Simulation summary

According to r2SCAN, BaSmCo2O6 in P4/mmm has a density of 7.40 g/cm³, an energy above competing phases of 113 meV/atom and a states at Fermi level of 0.39 per eV per atom.
At the r2SCAN level, BaPdH3 in Pm-3m shows an energy of formation of -0.5 eV per atom.
According to a learned potential, quasi-harmonic to first order, on a structure that the potential relaxed and DFT didn't, Be2C in Fm-3m has a mean linear thermal expansion at 300 K by a learned potential of 6.9 10⁻⁶/K, a mean linear thermal expansion from 300 to 1000 K by a learned potential of 10.7 10⁻⁶/K, a mean Grüneisen parameter at 300 K by a learned potential of 1.32, a thermal pressure coefficient at 300 K by a learned potential of 4.10 MPa/K, a thermal expansion along a at 300 K by a learned potential of 6.9 10⁻⁶/K and a thermal expansion along b at 300 K by a learned potential of 6.9 10⁻⁶/K. As measured, it has a linear thermal expansion coefficient of 10.5 10⁻⁶/K (293 to 973 K, mean) and a linear thermal expansion coefficient of 10.4 10⁻⁶/K (mean from room temperature to between 540 and 980 C).
At the r2SCAN level, Tl4As2O7 in P-3m1 shows an energy of formation of -1.2 eV per atom.
At the r2SCAN level, Ac2ZnO4 in I4/mmm shows a volume of 15 Å³ per atom.
According to r2SCAN, TiFeAl2 in P4/mmm has a net moment of 0.0 μB per atom.
At the r2SCAN level, CaAgAs in P-62m shows an energy of formation of -0.9 eV per atom.
At the r2SCAN level, LaCoGe2 in Cmcm (remark: the magnetic order is undecided) shows a largest atomic moment of 0.97 μB, a magnetisation of 0.13 T, a size of the spin polarisation at Fermi level of 10 % and a lead of parallel spins over the best other order of 5 meV per magnetic atom.
At the r²SCAN+D4 level, SbOBr in C2/m shows a density of 5.00 g/cm³ and an energy above competing phases of 8 meV/atom.
According to r2SCAN, Li2PdH3 in Immm has a density of 3.74 g/cm³ and a states at Fermi level of 0.122 per eV per atom.
According to r2SCAN, ScBeSi in P-6m2 has a computed band gap of 0.0 eV.
At the Boltzmann equation in PET-OMAD, on a structure that the potential relaxed and DFT didn't level, RbKPt3Se4 in Fmm2 (temperature: 300) shows a share of the lattice thermal conductivity that is tunnelling between modes at 300 K by the Boltzmann equation in a learned potential of 12 %, a share of the heat-carrying phonons' scattering that is by four-phonon collisions at 300 K by the Boltzmann equation in a learned potential of 22 % and a free path beyond which half of the heat is carried at 300 K by the Boltzmann equation in a learned potential of 8.6 nm.